Calculated properties

PBEsol run on Cu2GeSTe2 (space group No. 8), neutral germanium vacancy (V_Ge), 30-atom cell finished: electronic density of states near the Fermi level (within about 0.4 eV) = 0.460 states/eV per atom